DFT results

An O atom (in O3; bonded to O, and to C of the surface) of reacted O3 (turned into CH3O3 (with CH3 from the slab, on Si)) on TMS-silylated amorphous SiO2 with 2.1 O-SiMe3 and 2.1 OH per nm² (at a coverage of 0.69/nm²) was studied in PBEsol ΔSCF on r2SCAN+rVV10 geometries (remark: its lab check passed, but had no case like this; one small patch, and a learned potential made the glass; the surface is metastable, as it has a lower form; other products may be lower), where its core-level O 1s binding energy (from the vacuum level of the adsorbate-free surface, calibrated to one measured line) equals 538.81 eV and its core-level O 1s binding-energy shift (relative to the substrate's own line) equals 1.26 eV.

Within r2SCAN ΔSCF on r2SCAN+rVV10 geometries, an O atom (bonded to C) of intact adsorbed CO2 on clean p(2×2)-reconstructed Si0.5Ge0.5(100) surface with asymmetric dimers (at a coverage of 0.82/nm²) (remark: one random arrangement of the alloy; less sure, as electrons probably drifted into a level that the hole pulls down) is found to have a core-level O 1s binding energy (from the vacuum level of the adsorbate-free surface, calibrated to one measured line) of 536.08 eV.

Within PBEsol ΔSCF on r2SCAN+rVV10 geometries, an O atom (bonded to C, and to 3 Co of the surface) of intact adsorbed acetone on bare Co(0001) (coverage 1.19 per nm²) is found to have a core-level O 1s binding energy (from the Fermi level, calibrated to one measured line) of 531.66 eV.

An O atom (in CH3O; bonded to C, and to Ta of the surface) of reacted SiMe3(OMe) (split into C3H9Si (on N) and CH3O (on Ta)) on bare, distorted (100) surface of cubic TaN (at a coverage of 0.65/nm²) was studied in RPBE ΔSCF on r2SCAN+rVV10 geometries (remark: its lab check passed, but had no case like this; the thin slab distorts; the surface is metastable, as it has a lower form; the slab is probably too thin, so it may be 0.4 eV off; other products may be lower), where its core-level O 1s binding energy (from the Fermi level, calibrated to one measured line) equals 531.52 eV.

Within r2SCAN ΔSCF on r2SCAN+rVV10 geometries, a surface O atom (bonded to H and Zr; accepting an H bond from O; 0.4 Å above the adsorbate-free surface's top heavy atom) beside reacted dicobalt hexacarbonyl tert-butylacetylene (rearranged) on hydroxylated m-ZrO2(-111) slab with 4.5 bridge-bonded OH per nm² of surface (at a coverage of 0.75/nm²) (remark: its lab check passed, but had no case like this; other products may be lower) is found to have a core-level O 1s binding energy (from the vacuum level of the adsorbate-free surface, calibrated to one measured line) of 535.23 eV, a core-level O 1s binding-energy shift (relative to the substrate's own line) of 0.57 eV, an initial-state part of the O 1s shift (relative to the substrate's own line) of -0.39 eV and a final-state (screening) part of the O 1s shift (relative to the substrate's own line) of 0.96 eV.

An O atom (bonded to N, and to Mo of the surface) of intact adsorbed Co(CO)3(NO) on bare Mo(110) (coverage 0.89 per nm²) was studied in RPBE ΔSCF on r2SCAN+rVV10 geometries (remark: its lab check passed, but had no case like this), where its core-level O 1s binding energy (from the Fermi level, calibrated to one measured line) equals 530.61 eV.

Within PBEsol ΔSCF on r2SCAN+rVV10 geometries, a surface O atom (bonded to H and 2 Hf; donating an H bond to O; 0.2 Å above the adsorbate-free surface's top heavy atom) beside reacted acetylacetone (enol) (split into C5H7O2 (on Hf) and H (on O)) on clean amorphous HfO2 (at a coverage of 0.84/nm²) (remark: its lab check passed, but had no case like this; one small patch, and a learned potential made the glass; other products may be lower) is found to have a core-level O 1s binding energy (from the vacuum level of the adsorbate-free surface, calibrated to one measured line) of 537.49 eV and a core-level O 1s binding-energy shift (relative to the substrate's own line) of 1.72 eV.

Within PBEsol ΔSCF on r2SCAN+rVV10 geometries, an O atom (in CH4GaO; bonded to H and Ga; accepting an H bond from O) of the adsorbed product of the step O-GaMe2* + H2O → O-GaMe(OH)* + CH4 (earlier: GaMe3 binds at O-H and loses Me as CH4) on hydroxylated (111)-oriented slab of bixbyite In2O3 with 3.4 bridged OH groups per nm² (at a coverage of 0.56/nm²) (remark: its lab check passed, but had no case like this; the product may have lower forms) is found to have a core-level O 1s binding energy (from the vacuum level of the adsorbate-free surface, calibrated to one measured line) of 536.14 eV and a core-level O 1s binding-energy shift (relative to the substrate's own line) of 2.08 eV.

A surface O atom (bonded to H and 2 Ga; level with the adsorbate-free surface's top heavy atom) beside the adsorbed product of the step H2O → OH* + H* (H2O dissociates at a bond to H) on clean β-Ga2O3(010) surface (at a coverage of 0.73/nm²) was studied in HSE06 ΔSCF on r2SCAN+rVV10 geometries (remark: its lab check passed, but had no case like this; the surface is metastable, as it has a lower form; the product may have lower forms), where its core-level O 1s binding energy (from the vacuum level of the adsorbate-free surface, calibrated to one measured line) equals 538.61 eV and its core-level O 1s binding-energy shift (relative to the substrate's own line) equals 2.32 eV.

An O atom (in CO2; bonded to C, and to Si of the surface) of reacted CO2 (inserted into a surface Si-Si bond) on Si(100)-(2×1), with one NH2 and one H on each dimer, and every NH2 on the same side of the row (coverage 0.85 per nm²) was studied in r2SCAN ΔSCF on r2SCAN+rVV10 geometries (remark: other products may be lower), where its core-level O 1s binding energy (from the vacuum level of the adsorbate-free surface, calibrated to one measured line) equals 536.26 eV.

A surface O atom (bonded to 3 Al; 2.5 Å below the adsorbate-free surface's top heavy atom; one of 2 alike) beside intact adsorbed acetic acid on α-Al2O3(1-102) after hydroxylation, with 4.1 OH/nm² in terminal and 4.1 OH/nm² in bridging positions (at a coverage of 0.82/nm²) was studied in r2SCAN ΔSCF on r2SCAN+rVV10 geometries (remark: a bond of the surface opens), where its core-level O 1s binding energy (from the vacuum level of the adsorbate-free surface, calibrated to one measured line) equals 534.88 eV, its core-level O 1s binding-energy shift (relative to the substrate's own line) equals -0.94 eV, its initial-state part of the O 1s shift (relative to the substrate's own line) equals -1.26 eV and its final-state (screening) part of the O 1s shift (relative to the substrate's own line) equals 0.32 eV.

An O atom (in C3NiO3; bonded to C) of the adsorbed product of the step Ni(CO)4 → Ni(CO)3* + CO* on clean (110) surface of tungsten (at a coverage of 0.88/nm²) was studied in PBEsol ΔSCF on r2SCAN+rVV10 geometries (remark: its lab check passed, but had no case like this; the product may have lower forms; a charge-transfer final state, so the main line may lie higher), where its core-level O 1s binding energy (from the Fermi level, calibrated to one measured line) equals 532.69 eV.

Within r2SCAN ΔSCF on r2SCAN+rVV10 geometries, an O atom (bonded to C, and to Ge of the surface; accepting an H bond from O) of intact adsorbed hexafluoroacetylacetone (enol) on bare Ge(100), with buckled dimers (p(2×2)) (coverage 0.78 per nm²) (remark: its lab check passed, but had no case like this) is found to have a core-level O 1s binding energy (from the vacuum level of the adsorbate-free surface, calibrated to one measured line) of 536.53 eV.

Within PBEsol ΔSCF on r2SCAN+rVV10 geometries, a surface O atom (bonded to 2 Ti, and to Ti of the adsorbate; 0.1 Å above the adsorbate-free surface's top heavy atom) beside the adsorbed product of the step Ti(OiPr)4 → Ti(OiPr)3* + OiPr* on TiO2(101) (anatase, clean surface) (at a coverage of 0.86/nm²) (remark: its lab check passed, but had no case like this; the product may have lower forms) is found to have a core-level O 1s binding energy (from the vacuum level of the adsorbate-free surface, calibrated to one measured line) of 535.99 eV and a core-level O 1s binding-energy shift (relative to the substrate's own line) of 0.33 eV.

Within HSE06 ΔSCF on r2SCAN+rVV10 geometries, a surface O atom (bonded to 5 Mg, and to B of the adsorbate; 0.3 Å above the adsorbate-free surface's top heavy atom) beside reacted B2H6 (rearranged) on clean (100)-oriented MgO surface (at a coverage of 0.71/nm²) (remark: its lab check passed, but had no case like this; other products may be lower) is found to have a core-level O 1s binding energy (from the vacuum level of the adsorbate-free surface, calibrated to one measured line) of 535.53 eV and a core-level O 1s binding-energy shift (relative to the substrate's own line) of 1.83 eV.

Within PBEsol ΔSCF on r2SCAN geometries, an O atom (bonded to 2 Hf at 2.01 to 2.04 Å and 1 Ti at 2.14 Å; 3.0 Å from the defect's centre; 2.1 Å into the monoclinic HfO2(010) from the electrode's outer plane) at Al on Hf's site (3.3 Å into the monoclinic HfO2(010) from the electrode's outer plane) in a stack of TiN(001)–monoclinic HfO2(010)–TiN(001) sandwich structure (remark: atoms' shifts narrowly missed their lab check; one small model of the interface; the stack has a lower, rebuilt form; the oxide's binding energies are probably too high) is found to have a core-level O 1s binding energy (from the Fermi level, calibrated to one measured line) of 530.84 eV.